| Compound | Space group | System | Method | Density of states N(E) averaged over approximately E_F ± 0.2 eV [states/eV per atom] |
|---|---|---|---|---|
| orthorhombic NiSi | Pnma | external pressure of 5 GPa | PBE+rVV10L | 0.244 |